Calculated properties

Task: estimate the r2SCAN meta-GGA result for niobium trialuminide (NbAl<sub>3</sub>) in I4/mmm, #139 (D022 structure, shear on the (110) plane in the [1-11] direction, remaining stresses relaxed to zero).
Answer: distance between the Nb-Al neighbours that the load stretches most (at 0% shear strain) 2.875 Å, distance between the Nb-Al neighbours that the load stretches most (at 1.4% shear strain) 2.893 Å, distance between the Nb-Al neighbours that the load stretches most (at 3.5% shear strain) 2.923 Å, distance between the Nb-Al neighbours that the load stretches most (at 7% shear strain) 2.976 Å, distance between the Nb-Al neighbours that the load stretches most (at 10.5% shear strain) 3.034 Å and distance between the Nb-Al neighbours that the load stretches most (at 14% shear strain) 3.097 Å